DFT results

DFT-r2SCAN run on GdYAl4 (space group F-43m) finished: formation energy per atom = -0.6 eV atom⁻¹
DFT-r2SCAN run on B3FeMn (space group Cmcm) finished: formation energy per atom = -0.3 eV atom⁻¹
DFT-r2SCAN run on Ga3Pd4Sm2 (space group C2/m) finished: formation energy per atom = -0.7 eV atom⁻¹
DFT-r2SCAN run on alpha-BaP2Zn2 finished: formation energy per atom = -0.8 eV atom⁻¹
r2SCAN+rVV10 run on GaS3Tm4 (space group I4/mmm) finished: formation energy per atom = -1.9 eV atom⁻¹
DFT-r2SCAN run on silver lead pyrophosphate (space group P-1) finished: formation energy per atom = -1.7 eV atom⁻¹
r2SCAN+rVV10 run on L10 PtZn finished: formation energy per atom = -0.6 eV atom⁻¹
DFT-r2SCAN run on AgCu4Zn5 (space group P4/mmm) finished: formation energy per atom = -0.1 eV atom⁻¹
DFT-r2SCAN run on platinum(II) sulfate (space group C2/c) finished: formation energy per atom = -1.0 eV atom⁻¹
DFT-r2SCAN run on Ga2O7Si2 (space group C2/m) finished: formation energy per atom = -2.5 eV atom⁻¹
r2SCAN+rVV10 run on NbRb3Se2Te2 (space group Pnma) finished: formation energy per atom = -1.2 eV atom⁻¹
r2SCANh run on BaO2Sr (space group R-3m) finished: formation energy per atom = -2.8 eV atom⁻¹
DFT-r2SCAN run on CeHf7O16 (space group P1) finished: formation energy per atom = -3.7 eV atom⁻¹
DFT (LDA) run on AlC2GaHf4 (space group P-6m2) finished: formation energy per atom = -0.8 eV atom⁻¹
r2SCAN+rVV10 run on Ca2PdZn2 (space group Immm) finished: formation energy per atom = -0.5 eV atom⁻¹
DFT-HSE06 run on La3O6V (space group Cmc21) finished: formation energy per atom = -3.3 eV atom⁻¹
r2SCAN+rVV10 run on AgCuSiTe4Zn (space group I-4) finished: formation energy per atom = -0.2 eV atom⁻¹
r2SCAN+rVV10 run on Cd2S5Zn3 (space group C2) finished: formation energy per atom = -0.9 eV atom⁻¹
HSE06+D3 run on Ga4HgSb4Te (space group R3m) finished: formation energy per atom = -0.2 eV atom⁻¹
DFT-r2SCAN run on Be2SnGeP4 (space group I-4) finished: formation energy per atom = -0.3 eV atom⁻¹
r2SCAN+rVV10 run on titanium dioxide(B) (space group C2/m) finished: formation energy per atom = -3.4 eV atom⁻¹ [measured: TiO2 (phase not stated): formation enthalpy -945.4 kJ/mol]
DFT-r2SCAN run on magnesium bismuthide (space group Ia-3) finished: formation energy per atom = -0.3 eV atom⁻¹ [measured: Mg3Bi2 (P-3m1): formation enthalpy -126.8 kJ/mol]
HSEsol run on Ag8Bi7Cl40K8Sc (space group P-1) finished: formation energy per atom = -1.3 eV atom⁻¹
DFT-HSE06 run on Mg7Al8SnO8N8 (space group P1) finished: formation energy per atom = -1.9 eV atom⁻¹
r2SCAN+U run on Co7InNb8O48Sr16 (space group Fm-3m) finished: formation energy per atom = -2.8 eV atom⁻¹
DFT-r2SCAN run on B-niobium pentoxide (space group C2/c) finished: formation energy per atom = -2.9 eV atom⁻¹ [measured: Nb2O5 (phase not stated): formation enthalpy -462.96 kcal/mol (298 K)]
DFT-r2SCAN run on Co2Ge2Ho (space group I4/mmm) finished: formation energy per atom = -0.6 eV atom⁻¹
DFT-r2SCAN run on Ru2Zr (space group P63/mmc) finished: formation energy per atom = -0.4 eV atom⁻¹
DFT-r2SCAN run on Al3NiZr2 (space group R-3m) finished: formation energy per atom = -0.6 eV atom⁻¹
DFT-r2SCAN run on pyrochlore Lu2O7Ru2 finished: formation energy per atom = -2.4 eV atom⁻¹
DFT-r2SCAN run on Sr3O(CO4) (space group I4/mcm) finished: formation energy per atom = -2.6 eV atom⁻¹
DFT-HSE06 run on CaO6SiTe (space group P312) finished: formation energy per atom = -2.2 eV atom⁻¹